Ca2Se4Sn [Pnma, no. 62], neutral vacancy on the Se sublattice, Se-rich limit by r²SCAN → formation energy 1.78 eV
GaInO5Zn2 [P63/mmc, no. 194], neutral vacancy on the O sublattice, O-rich limit by r²SCAN → formation energy 4.49 eV
Gd2O12W3 [Pbcn, no. 60], neutral vacancy on the W sublattice, W-rich limit by r²SCAN → formation energy 12.58 eV
HgMoO4 [C2/c, no. 15], neutral vacancy on the O sublattice, O-rich limit by r²SCAN → formation energy 2.88 eV
Mn2Se6Ta [P-31m, no. 162], neutral vacancy on the Ta sublattice, Ta-rich limit by r²SCAN → formation energy 4.60 eV
Cd2O4Ti [Pbam, no. 55], neutral vacancy on the O sublattice, O-rich limit by r²SCAN → formation energy 3.93 eV
Hf4N4Zr [I4/m, no. 87], neutral vacancy on the N sublattice, N-rich limit by r²SCAN → formation energy 3.71 eV
AgCuSnTe4Zn [I-4, no. 82], neutral vacancy on the Ag sublattice, Ag-rich limit by r2SCAN+rVV10 → formation energy 0.35 eV